First-principles data

MnSeS in P-3m1, 4 + 4 superlattice by rev-vdW-DF2 => formation energy per atom -0.57 eV per atom
intermetallic Y₂CdZn in Pmma, no. 51 by r²SCAN => volume 24.4 Å3/atom
Sn₃Pb₃SeSTe₄ in Pm, no. 6, 1 + 1 superlattice by GGA-PBEsol => formation energy per atom -0.37 eV per atom
CrHfCN in I-4m2, 1 + 1 superlattice by GGA-PBEsol => θD from the mean sound velocity 607.7 K
intermetallic PtAuAg₂ in R3m, no. 160 by r²SCAN+rVV10 (remark: doubtful: it includes the strain energy of another functional's geometry) => formation energy per atom -0.03 eV per atom
Fe3Al in Pm-3n by GGA-PBEsol => calculated Eg 0.00 eV [observed: Fe3Al (Fm-3m): band gap 0 eV (metallic, no gap)]
intermetallic CoNi in P4/mmm, no. 123, 3 + 3 superlattice by TM => density of electronic states g(E) within roughly 0.4 eV on either side of the Fermi level 1.094 states/eV per atom, spin polarization near the Fermi level -70.01 %, highest spin magnetic moment among all atomic sites 1.738 μ_B [observed: CoNi (Fm-3m): ordered moment 1.8 μB (for Co, neutron diffraction)]
Ba2Mg4Au2ZnCd in P4mm, 1 + 1 superlattice by HSE06 => formation energy per atom -0.38 eV per atom
α-NbPd₃ by HSE06 => density of electronic states g(E) within roughly 0.4 eV on either side of the Fermi level 0.354 states/eV per atom
intermetallic MoCoRhAl₃ in P4/mmm, no. 123, 1 + 1 superlattice by GGA-PBEsol => density of electronic states g(E) within roughly 0.4 eV on either side of the Fermi level 0.666 states/eV per atom
MnCu4ZnGa2 in P4/mmm by AM05 => magnetization M 0.40 Bohr magnetons per atom
zinc-blende SiGe in F-43m by vdW-DF-C09 => empirically predicted hardness HV 8.434 GPa, longitudinal acoustic velocity (polycrystalline average) 6.303 km/s, transverse sound velocity vt of the polycrystalline aggregate 3.822 km/s, θD from the mean sound velocity 449.7 K
Yb2PdPtSb2 in P-4m2, 1 + 1 superlattice by HSE06 => formation energy per atom -0.95 eV per atom
LaAlY2Ag4 in P4/nmm, 2 + 2 superlattice by r²SCAN => density ρ 7.064 g/cc, mean NN distance 2.998 angstrom, lattice constant a 4.960 angstrom, unit-cell edge length c 14.81 angstrom, mean separation ⟨d⟩ between lanthanum and its 8 closest neighbors 3.238 angstrom, mean separation ⟨d⟩ between aluminum and its 8 closest neighbors 2.968 angstrom
Cd₄MgHgSe₄Te₂ in Pmm2, no. 25, 1 + 1 superlattice by r²SCAN => formation energy per atom -0.71 eV per atom
SrCaIr₂O₆ (strontium calcium iridium oxide) in Amm2, no. 38, 1 + 1 superlattice by r²SCAN => calculated Eg 0.00 eV